DFT results

Ti substituting for Al at the Σ5 (210)[001] symmetric tilt grain boundary in CsCl-type NiAl, substituting on the most compressed Al site, one solute atom per 0.73 nm² by DFT (r2SCAN) (remark: not checked against measurements) → solute binding energy relative to a substitutional site in bulk NiAl, negative if bound -0.12 eV
W substituted at Al sites of the NiAl(110)/wurtzite AlN(000-1) coincidence interface, N-terminated on the AlN side, 1 solute per 0.93 nm², 8:11 surface unit cell match, twist angle 12.4°, AlN strain 3.7% and -2.7% by DFT (PBEsol) (remark: not checked against measurements; an idealized interface, with no sites tried inside the AlN) → E_seg at the most stable segregation site, relative to a substitutional site in bulk NiAl (negative if bound) -0.43 eV